| Crystal | Space group | Theory | Single-crystal elastic constant C44 [GPa] |
|---|---|---|---|
| Cd2Zn5S6Se | R3m | SevenNet-l3i5 (machine-learned potential) | 18.31 |
| Sr2Zn5Cd5 | No. 187 | PET-OMat-S (machine-learned potential) | 20.19 |